Computed values

1. Al$_{2}$GaN$_{3}$ in I$\bar{4}$m2, tetragonal, (100) slab, 6.3 Å film: GGA-PBEsol ionization potential 5.8 eV